Computed values

At the ωB97X-D3(BJ) level, gaseous FeF(CO)4⁺ (quintet, cation of: tetracarbonylfluoroiron) (remark: a ground state's spin is unsure) shows a d(Fe–F) of 1.761 Å, a shortest centre–ligand Fe–C bond distance of 2.206 Å, a longest Fe–C distance from the central atom to a ligand of 2.314 Å, a min ∠C-Fe-C of 90 deg, a largest C–Fe–C bond angle of 179 deg and a minimum bond angle θ(C–Fe–F) of 90 deg.
According to transition-state theory on rev-vdW-DF2//r2SCAN+rVV10, HfCl4 adsorbed on a full inhibitor layer of HCOOH (bound by HCOOH → CHO2* + ½ H2; 6.7 per nm²) on pristine Cu(111) (1.48 nm² of surface per supercell) (remark: not checked against measurements; the inhibitors move aside, over an unknown barrier; with estimated vibrations) has an Arrhenius Ea for molecular desorption at 250 °C of 1.40 eV, a log10 of the molecular desorption rate constant in s⁻¹ at 150 °C of 0.2, a log10 of the molecular desorption rate constant in s⁻¹ at 250 °C of 3.4 and a log10 of the molecular desorption rate constant in s⁻¹ at 350 °C of 5.5.
According to r2SCAN with spin–orbit coupling, Mg2Ga [No. 190] (r2SCAN-optimized geometry) has a ballistic conductance per unit area across the (0001) plane of 0.429 ×10¹⁵ S/m², a ballistic conductance per unit area across the (10-10) plane of 0.304 ×10¹⁵ S/m², a ballistic conductance per unit area across the (11-20) plane of 0.302 ×10¹⁵ S/m² and a ballistic conductance per unit area across the (10-11) plane of 0.393 ×10¹⁵ S/m².
According to PBEsol, P42/nmc tetragonal ZrO2 containing 6.25% lutetium and 6.25% niobium on the metal sites (fully relaxed Zr28Lu2Nb2O64 supercell, one special quasi-random structure) (remark: not checked against measurements) has a min(apc, bpc, cpc) of 5.070 Å, a bpc (apc ≤ bpc ≤ cpc) of 5.084 Å and a longest pseudocubic lattice constant of 5.176 Å.
At the r2SCAN on HSE06 geometries level, fluorine on the oxygen site in ordered Hf0.5Zr0.5O2 [No. 7] (polar orthorhombic phase, Hf and Zr in alternate (001) planes, charge 0, spin 1/2, on the O site with 1 Hf and 2 Zr at a mean 2.11 Å, about C1 symmetry, nucleus: Zr with 6 O at 2.11 to 2.39 Å and 1 F at 2.20 Å, with the most spin) (remark: hardly checked against measurements for such a metal; the orbital term is left out, and may be large; the isotropic part lacks core polarization; in a test radical the isotropic part was over 25% off the all-electron value) shows a ⁹¹Zr dipolar hyperfine term T (A∥ = a_iso + 2T) of -10.9 MHz.
At the scalar-relativistic r2SCAN level, an isolated pair of neutral C and Al atoms (lowest electronic state found, classical scattering by the repulsive part of the potential, C striking Al at rest, by laboratory energy) (remark: not checked against measurements) shows a nuclear stopping cross-section Sn(E) at E = 145 eV of 108 eV Å², a nuclear stopping cross-section Sn(E) at E = 434 eV of 160 eV Å², a nuclear stopping cross-section Sn(E) at E = 1445 eV of 221 eV Å² and a nuclear stopping cross-section Sn(E) at E = 4335 eV of 233 eV Å².
According to HSE06 on r2SCAN+rVV10 geometries, m-phase Hf0.5Zr0.5O2 (P21/c) with a tellurium content of 6.25% of all cations (fully relaxed Hf15Zr15Te2O64 supercell, one special quasi-random structure) (remark: not checked against measurements) has an offset of the highest occupied level from that of the polar Pca2_1 phase, aligned at the anions of -0.10 eV and an anion-aligned conduction band edge, with the polar Pca21 phase's conduction band edge as zero of -0.22 eV.
At the transition-state theory on r2SCAN-D4//PBE0-D3(BJ) level, the gas-phase reaction Ti(OMe)3(OiPr) → Ti(OH)(OMe)3 + propene (remark: not checked against measurements) shows a log10 of the high-pressure-limit rate constant in s⁻¹ at 200 °C of -12.3, a log10 of the high-pressure-limit rate constant in s⁻¹ at 300 °C of -7.8 and a log10 of the high-pressure-limit rate constant in s⁻¹ at 400 °C of -4.6.
According to LAK on r2SCAN geometries, an O atom (bonded to 1 In and 3 Zn; 3.63 Å from the defect) at an O vacancy (charge +2; the missing O was bonded to 2 In and 2 Zn; nearest metals In at 2.2 Å, Zn at 2.3 Å, Zn at 2.4 Å, In at 2.6 Å and Zn at 3.4 Å) in amorphous ternary oxide containing indium and zinc in a mole ratio of 1 to 2 (remark: such values missed their lab check; a learned potential made the glass; includes a lasting rearrangement of the glass) has a ¹⁷O quadrupole coupling C_Q (eQV_zz/h) of 2.74 MHz.
At the PBEsol level, polar orthorhombic (Pca21) HfO2 with Si on 6.25% of the cation sites ((111) film at +1% biaxial strain, one quasi-random Hf30Si2O64 cell, single domain, axis 1 the long one and 3 along the polarization as counted from fluorite) (remark: not checked against measurements) shows a d33,eff of a clamped film along the film normal of 0.28 pm/V.
At the HSE06 on r2SCAN geometries level, an In atom (neighbours O at 2.02, 2.07, 2.17, 2.22, 2.35 and 2.49 Å; nearest metal In at 3.09 Å; 2.64 Å from the defect) at interstitial H (charge +1; as a hydroxyl; nearest metals Ga at 2.4 Å, In at 2.6 Å, In at 2.9 Å, In at 2.9 Å and In at 3.1 Å) in a-In–Ga–Zn–O with cation ratio In:Ga:Zn = 3:2:1 (remark: such values missed their lab check, which had only other elements; a learned potential made the glass; includes a lasting rearrangement of the glass; the sign means little, as η is near 1) shows a C_Q(¹¹⁵In) of 383 MHz and an electric-field-gradient (EFG) asymmetry η of 0.98.
According to transition-state theory on ωB97M-V//r2SCAN+rVV10, the reaction OH* + FC6H4NH2 → C6H5FN* + H2O on model SiOCH: methylated a-SiO2, 2.8 Si-CH3 nm⁻², 1.4 OH nm⁻² (10 Pa gas pressure, 1.45 nm² cell) (remark: r2SCAN+rVV10 missed its lab check on sticking probabilities; one patch of a glass that a learned potential made; the slab may have a lower form; with estimated vibrations) has a log10 of the net rate per site in s⁻¹ at 150 °C, ignoring competing reactions of -12.0, a log10 of the net rate per site in s⁻¹ at 250 °C, ignoring competing reactions of -10.1, a log10 of the net rate per site in s⁻¹ at 350 °C, ignoring competing reactions of -8.7 and a log10 of the net rate per site in s⁻¹ at 450 °C, ignoring competing reactions of -7.7.
According to LDA, wurtzite AlN doped with 8.33% In on the cation sites ((0001)-oriented film at +3% biaxial strain, single Al44In4N48 special quasirandom structure) (remark: not checked against measurements) has a static relative permittivity εr normal to c at constant strain of 8.98 and a c-axis static dielectric constant, strain-clamped of 10.59.
At the r2SCAN level, Os on Au's site at the intrinsic stacking fault on (111) in Au [No. 225] shows a magnetic moment of the osmium atom on the lattice site closest to the fault of 1.09 μB and a magnetic moment of the osmium atom at a site remote from the fault plane of 1.11 μB.
According to r2SCAN, P21/c Hf0.5Zr0.5O2 co-doped with 6.25% La and 6.25% Ga on the cation sublattice, charge-compensated by vacancies on 3.12% of O sites (fully relaxed Hf14Zr14La2Ga2O62 supercell, one special quasi-random structure) (remark: not checked against measurements) has a min(apc, bpc, cpc) of 5.150 Å, a bpc (apc ≤ bpc ≤ cpc) of 5.206 Å and a longest pseudocubic lattice constant of 5.319 Å.
According to r2SCAN+rVV10, the reaction SH* → S* + H* (decomposition of an adsorbed fragment; the group's H moves to a surface Si atom that is two bonds from its site, and its S atom bonds to a surface Si atom that is two bonds from its site) at the two atoms of one dimer (Si-SH and Si-H) on otherwise clean Si(001)-2×1 (2.36 nm² cell) (remark: this method missed its lab check on barriers; a spin crossing wasn't calculated; its electronic state is in doubt) has an energy barrier of the reverse step of 1.11 eV.
According to ωB97X-D3(BJ), gaseous Mn(MeCp)(CO)2 (name: dicarbonyl(methylcyclopentadienyl)manganese) (remark: a ground state's spin is unsure) has a net atomic charge of manganese in the Hirshfeld scheme of 0.07 e, a net Hirshfeld charge on the C₅H₄Me ligand of 0.01 e, a charge per CO ligand (Hirshfeld) of -0.04 e, a Hirshfeld Nα − Nβ for the Mn atom of 1.83, a Hirshfeld ρ_spin(MeCp) of 0.05 and a ρ_spin per CO ligand (Hirshfeld) of 0.06.
At the r2SCAN+rVV10 on r2SCAN geometries level, Co interstitial in a-SiO2 (q = 0, ensemble mean over amorphous models, lowest-energy site in each) (remark: not checked against measurements; a learned potential made the glass) shows a solution energy relative to bulk Co of 3.25 eV and an insertion energy relative to an isolated Co atom of -1.64 eV.
At the RPBE//rev-vdW-DF2 level, the surface step cyclo[CH(CH2CH3)CH2CH2CH2CH2]* → cyclo[C(CH2CH3)CH2CH2CH2CH2]* + H* on the Ru/Si-terminated CsCl-type RuSi(110) surface shows a transition-state energy relative to the gas-phase reactant of 2.23 eV.
According to PBE0-D3(BJ)/SMD//B3LYP-D4 with no outer waters, the reaction of [Pb(NO3)(H2O)4]⁺ with NO3⁻ in water yielding dissolved [Pb(NO3)2(H2O)2] plus 2 H2O (ligand, in any protonation state: nitrate) (remark: the same calculation in ωB97M-V/SMD missed its lab check; the method's mean absolute error on like measurements is 8.8 log units; a structure keeps a stray imaginary mode) has a log10 of the stability constant at 25 °C of 3.9.
At the transition-state theory on optB88-vdW//r2SCAN+rVV10 level, the reaction HfCl4 → HfCl3* + Cl* at a full inhibitor layer of benzaldehyde (bound by benzaldehyde → C7H5O* + ½ H2; 2.5 per nm²) on pristine Ru(0001) (10 Pa gas pressure, 1.57 nm² cell) (remark: not checked against measurements; the inhibitors move aside, over an unknown barrier; with estimated vibrations) shows a common logarithm of the forward reaction rate coefficient (per second, from the adsorbed state) at 250 °C of 0.6.
At the PBEsol level, monoclinic (P21/c) HfO2 with Al on 6.25% of the cation sites and compensating vacancies on 1.56% of the O sites, with the dopants filling adjacent cation planes in turn, normal to the polar phase's c axis (stress-free, Hf30Al2O63 cell) (remark: not checked against measurements) shows a relative energy with respect to the ferroelectric Pca2_1 phase of -52.4 meV per formula unit.
According to PBEsol, the Σ17 (530)[001] symmetric tilt boundary in bcc molybdenum containing oxygen impurities (1.15 at/nm² of solute) (remark: the same calculation in r2SCAN missed its lab check) has a minimum segregation energy over all sites, relative to the most stable bulk Mo site (negative if bound) of -2.23 eV.
According to CCSD(T)//ωB97X-D3(BJ), the gas-phase dissociation GeCp(OH) → GeCp + OH (remark: not checked against measurements) has a bond dissociation energy (BDE) at 0 K of 4.37 eV.
At the r2SCAN+rVV10 level, a P4mm PbTiO3(001) slab between two SrO-terminated SrRuO3(001) electrodes held at the same potential (single-domain TiO2-terminated slab, 21 cation layers thick, cubic perovskite SrRuO3 constrained to the slab's in-plane lattice, abrupt contacts) (remark: not checked against measurements; carriers spilled into the film in r2SCAN+rVV10, so barriers and fields reflect a pinned band edge, not the interface) shows an out-of-plane polarisation at the film centre normalised to the bulk value of 58 %.
At the r2SCAN level, oxygen interstitial migration in Ni2Si [No. 62] (highest saddle point for diffusion in the (001) plane, O coordinated by 1 Si and 2 Ni) shows a nearest O–Si separation of 1.65 Å, a nearest O–Ni separation of 1.86 Å, a d(O–nearest ideal Si site) of 1.25 Å and an O hop length of 1.69 Å.
According to r2SCAN ΔSCF, a Zn atom (neighbours O at 1.91, 1.96, 1.96 and 2.15 Å; nearest metal Zn at 2.87 Å; 2.56 Å from the defect) at interstitial H (charge +1; as a hydroxyl; nearest metals Zn at 2.5 Å, Zn at 2.5 Å, Zn at 2.6 Å, Zn at 2.7 Å and Ga at 3.2 Å) in amorphous In-Ga-Zn oxide (In:Ga:Zn = 1:1:4) (remark: not checked against measurements; a learned potential made the glass; without the cell's charged background, about 0.2 eV higher per unit of positive charge) has a Zn 2p XPS binding energy shift vs. the mean over Zn atoms in the defect-free film of 0.35 eV.
According to harmonic transition-state theory on RPBE//rev-vdW-DF2, the reaction TaH3(Cp)* → TaH3* + (Cp)* on Si-terminated TaSi2(10-12) (remark: the surface itself rearranges; a much lower path may exist; DFT didn't follow the whole path) has a lg(k_fwd/s⁻¹) at 200 °C of -15.4, a lg(k_fwd/s⁻¹) at 300 °C of -10.5, a lg(k_fwd/s⁻¹) at 400 °C of -7.0 and a log10 kb (s⁻¹ per site, unit coverages) at 300 °C of 1.6.
According to r2SCAN+rVV10//rev-vdW-DF2, the reaction CH* → C* + H* on Al/Co-terminated CoAl(110) (remark: not checked against measurements; the slab's lower magnetic state isn't used) has an energy of reaction with all species adsorbed separately of -0.03 eV.
According to r2SCAN molecular dynamics, the recoil ejection of Al from the surface of bare α-Al2O3(0001) (kick 25° from the outward normal at a random open azimuth to the Al atom, which has 3 Al-O bonds to the surface and is outermost, 1.37 nm² cell at 0 K, one trajectory after a recoil of 18.42 eV) has an elevation of Al relative to its starting height at an elapsed time of 52.48 fs of 3.54 Å and an elevation of Al relative to its starting height at an elapsed time of 64.92 fs of 4.02 Å.
According to r2SCAN+rVV10//rev-vdW-DF2, solid Ag(C10H10F7O2)(PEt3) (C10H10F7O2 has SMILES CC(C)(C)C(=O)C=C([O-])C(F)(F)C(F)(F)C(F)(F)F) (molecular crystal, space group Pbcn, 8 formula units per primitive cell) (remark: the same calculation in rev-vdW-DF2 missed its lab check on differences between like compounds; melting and decomposition are ignored; a very soft mode may overstate the entropy and pressure) has a log₁₀[p_vap(25 °C)/Pa] of -7.8, a log₁₀[p_vap(100 °C)/Pa] of -2.4, a log₁₀[p_vap(150 °C)/Pa] of 0.2, a log₁₀[p_vap(200 °C)/Pa] of 2.1 and a temperature for a sublimation pressure of 1 Torr of 473 K.
At the ωB97X-D3(BJ) level, gaseous CoHF2⁻ (quartet, anion of: difluorohydridocobalt) shows an ω_1 (harmonic, 6 modes in ascending order) of 130 cm^-1, an ω_2 (harmonic, 6 modes in ascending order) of 200 cm^-1, an ω_3 (harmonic, 6 modes in ascending order) of 470 cm^-1, an ω_4 (harmonic, 6 modes in ascending order) of 485 cm^-1, an ω_5 (harmonic, 6 modes in ascending order) of 530 cm^-1 and an ω_6 (harmonic, 6 modes in ascending order) of 1550 cm^-1.